First-principles data

tetragonal SrSnO3 [I4/mcm], +0.75% uniaxial strain along [001] / DFT (PBEsol) / mean transverse strain: -0.217 %
RuCo2Si6 [P-3m1], -1.5% uniaxial strain along [0001] / DFT (PBEsol) / mean transverse strain: 0.551 %
Ni6Al7In2 [R3], -2.4% uniaxial strain along [1-100] / DFT (PBE) / mean transverse strain: 0.664 %
GaAl2PAs2 [P3m1], +0.5% uniaxial strain along [0001] / DFT (PBEsol) / mean transverse strain: -0.099 %
PbTiSb2 [R3m], -3.6% uniaxial strain along [0001] / DFT (PBE) / mean transverse strain: 1.233 %
Co6TiSiGe5 [P6mm], -1.5% uniaxial strain along [0001] / DFT (PBEsol) / mean transverse strain: 0.465 %
SiO2 [P6222], -1.2% uniaxial strain along [1-100] / DFT (PBEsol) / mean transverse strain: 0.388 %
h-BN, +2.4% uniaxial strain along [1-100] / rev-vdW-DF2 / mean transverse strain: -0.190 %
Ba3SrZr2Nb2O12 [I4mm], +1% uniaxial strain along [001] / DFT (PBEsol) / mean transverse strain: -0.203 %
W4S7Se [P3m1], +1.6% uniaxial strain along [1-100] / PBE+D3(BJ) / mean transverse strain: -0.261 %
TiSiC2 [R3m], -1.6% uniaxial strain along [0001] / DFT (PBEsol) / mean transverse strain: 0.375 %
Ta3B2Si [P-3m1], +1.6% uniaxial strain along [0001] / DFT-LDA / mean transverse strain: -0.546 %
CsCu3S2 [P-3m1], -3% uniaxial strain along [1-100] / DFT (PBE) / mean transverse strain: 1.166 %
ZrNb5CN5 [P4mm], -1.6% uniaxial strain along [001] / DFT (PBEsol) / mean transverse strain: 0.263 %
Zn2SSe [P-4m2], +2.4% uniaxial strain along [001] / DFT (PBE) / mean transverse strain: -0.829 %
In7P5As2 [R3m], +2.4% uniaxial strain along [0001] / DFT (PBEsol) / mean transverse strain: -0.523 %
ordered Sn0.5Si0.5O2 [I41md], -0.5% uniaxial strain along [001] / DFT (PBE) / mean transverse strain: 0.196 %
PdCoOSe [R3m], +0.75% uniaxial strain along [0001] / DFT (PBEsol) / mean transverse strain: -0.369 %
GeScInSe4 [I-4m2], -3% uniaxial strain along [001] / DFT (PBEsol) / mean transverse strain: 0.498 %
Co6PtNi [P-6m2], -1% uniaxial strain along [11-20] / DFT (PBEsol) / mean transverse strain: 0.284 %
Cd6Se5Te [R3], +1% uniaxial strain along [0001] / DFT (PBEsol) / mean transverse strain: -0.323 %
KMgScN2 [P-4m2], +1.6% uniaxial strain along [001] / DFT (PBEsol) / mean transverse strain: -0.073 %
Co3Al [P-3m1], -2% uniaxial strain along [11-20] / DFT (PBE) / mean transverse strain: 0.532 %
stannite-type Cu2MnSnS4, +0.75% uniaxial strain along [100] / DFT (PBE) (remark: doubtful) / mean transverse strain: -0.369 %
PbSb2O6-type CaSb2O6 [P-31m], +1.5% uniaxial strain along [1-100] / DFT (PBEsol) / mean transverse strain: -0.530 %
Ba2ZrSnO6 [P4/mmm], -1% uniaxial strain along [110] / DFT (PBEsol) / mean transverse strain: 0.234 %
GaAl3O6 [R-3], +3% uniaxial strain along [0001] / DFT (PBEsol) / mean transverse strain: -0.379 %
ordered Sn0.25Ge0.75 [P63mc], -3% uniaxial strain along [0001] / r2SCAN meta-GGA / mean transverse strain: 0.536 %
ordered Sc0.75Al0.25N [R-3m], -1.6% uniaxial strain along [0001] / DFT (PBEsol) / mean transverse strain: 0.297 %
Ta3AlC2 MAX phase, +2% uniaxial strain along [1-100] / DFT (PBE) / mean transverse strain: -0.469 %
Cu2Cd3P10 [R3m], +0.5% uniaxial strain along [1-100] / DFT (PBEsol) / mean transverse strain: -0.133 %
LaIrGe [I41md], +0.8% uniaxial strain along [001] / r2SCAN meta-GGA / mean transverse strain: -0.355 %